First-principles data

- Hf₂Cu₂GeSiBiSb (#24): PET-OMat-S (machine-learned potential) Hill-averaged shear modulus G_H 32.32 GPa, Young's modulus (Voigt–Reuss–Hill average) 86.95 GPa, highest zone-center phonon frequency of the computed cell 283.6 cm^-1, ΔE_mix vs. P4̄m2 Hf₂Cu₂GeSiSb₂ and P4̄m2 Hf₂Cu₂GeSiBi₂ 4.864 meV per atom, Poisson's ratio from the Hill-averaged bulk and shear moduli 0.345, longitudinal wave speed c_L in a polycrystal 3.699 km/s
- U₂PN₂ (#139): SevenNet-l3i5 (machine-learned potential) Hill-averaged shear modulus G_H 19.28 GPa, Young's modulus (Voigt–Reuss–Hill average) 54.39 GPa, elastic modulus C11 176.6 GPa, elastic modulus C12 73.57 GPa, elastic modulus C13 67.47 GPa, elastic modulus C33 147.2 GPa
- Ti4MnSe8 (F-43m): PET-OMat-S (machine-learned potential) Hill-averaged shear modulus G_H 14.80 GPa, Young's modulus (Voigt–Reuss–Hill average) 40.16 GPa, elastic modulus C11 57.59 GPa, elastic modulus C12 41.15 GPa, elastic modulus C44 21.94 GPa, Poisson's ratio from the Hill-averaged bulk and shear moduli 0.356
- Sn₂CaRb₂Se₄ (#12): GGA-PBEsol Hill-averaged shear modulus G_H 11.44 GPa, Young's modulus (Voigt–Reuss–Hill average) 29.46 GPa, Poisson's ratio from the Hill-averaged bulk and shear moduli 0.287, longitudinal wave speed c_L in a polycrystal 2.903 km/s, shear sound speed (polycrystalline) 1.585 km/s
- 9R perovskite barium metasilicate: rigid-ion Morse (force field) Hill-averaged shear modulus G_H 64.66 GPa, Young's modulus (Voigt–Reuss–Hill average) 168.2 GPa, elastic modulus C11 227.8 GPa, elastic modulus C12 107.7 GPa, elastic modulus C13 52.66 GPa, elastic modulus C33 397.0 GPa
- LiNaB₁₂C₂ (#6): GGA-PBEsol Hill-averaged shear modulus G_H 182.3 GPa, Young's modulus (Voigt–Reuss–Hill average) 417.6 GPa, highest zone-center phonon frequency of the computed cell 1469 cm^-1, ΔE_mix vs. Amm2 LiB₆C and Amm2 NaB₆C 0.371 meV per atom, Poisson's ratio from the Hill-averaged bulk and shear moduli 0.145, longitudinal wave speed c_L in a polycrystal 13.30 km/s
- HfNb₂TaO₈ (#47): SevenNet-0 (machine-learned potential) Hill-averaged shear modulus G_H 55.86 GPa, Young's modulus (Voigt–Reuss–Hill average) 153.7 GPa, highest zone-center phonon frequency of the computed cell 618.3 cm^-1, Poisson's ratio from the Hill-averaged bulk and shear moduli 0.376, longitudinal wave speed c_L in a polycrystal 6.108 km/s, shear sound speed (polycrystalline) 2.724 km/s
- HgZnBe₂S₄ (#6): PET-OMat-S (machine-learned potential) Hill-averaged shear modulus G_H 37.39 GPa, Young's modulus (Voigt–Reuss–Hill average) 95.54 GPa, highest zone-center phonon frequency of the computed cell 562.9 cm^-1, ΔE_mix vs. Pmn21 BeZnS₂ and Pmn21 BeHgS₂ 7.136 meV per atom, Poisson's ratio from the Hill-averaged bulk and shear moduli 0.278, longitudinal wave speed c_L in a polycrystal 5.110 km/s
- AgYS₂ (#19): GGA-PBEsol Hill-averaged shear modulus G_H 28.93 GPa, Young's modulus (Voigt–Reuss–Hill average) 76.41 GPa, Poisson's ratio from the Hill-averaged bulk and shear moduli 0.321
- B₈C₄SeS₃ (#5): MACE-MPA-0 (machine-learned potential) Hill-averaged shear modulus G_H 123.2 GPa, Young's modulus (Voigt–Reuss–Hill average) 306.4 GPa, highest zone-center phonon frequency of the computed cell 777.5 cm^-1, ΔE_mix vs. I4̄2d B₂CS and I4̄2d B₂CSe 6.706 meV per atom, Poisson's ratio from the Hill-averaged bulk and shear moduli 0.244, longitudinal wave speed c_L in a polycrystal 10.37 km/s
- W₃Nb (#71): r2SCAN meta-GGA Hill-averaged shear modulus G_H 124.9 GPa, Young's modulus (Voigt–Reuss–Hill average) 326.5 GPa, Poisson's ratio from the Hill-averaged bulk and shear moduli 0.307, longitudinal wave speed c_L in a polycrystal 5.230 km/s, shear sound speed (polycrystalline) 2.760 km/s, Debye temperature derived from elastic moduli 362.2 K
- ZnCo₂Sc₂ (#71): PET-OMat-S (machine-learned potential) Hill-averaged shear modulus G_H 37.60 GPa, Young's modulus (Voigt–Reuss–Hill average) 101.4 GPa, Poisson's ratio from the Hill-averaged bulk and shear moduli 0.348, longitudinal wave speed c_L in a polycrystal 5.295 km/s, shear sound speed (polycrystalline) 2.556 km/s, Debye temperature derived from elastic moduli 341.1 K